| formula | space group | method | remark | frequency of the most unstable phonon mode [cm^-1] |
|---|---|---|---|---|
| PdCoBa2O6 | C2/m | r2SCAN+U | has imaginary modes | -431 |